compound & space group & functional & volume [Å³ per atom] \\
\hline
CsK$_{2}$Bi$_{2}$Br$_{9}$ & P321, trigonal & r²SCAN+rVV10 & 37 \\